With r2SCAN+rVV10, we obtain for Th3O4S2 [P4/nmm, #129] a magnetic moment per atom of 0.00 μ_B/atom.